First-principles data

formula & space group & theory & remark & enthalpy of mixing ΔH$_{mix}$ from the I4/mmm end members Ba$_3$Hf$_2$O$_7$ and Ba$_3$Zr$_2$O$_7$ [meV per atom] \\
\hline
orthorhombic ZrHf$_3$Ba$_6$O$_{14}$ & No. 38 & r2SCANh & doubtful: it includes the strain energy of another functional's geometry & 0.171 \\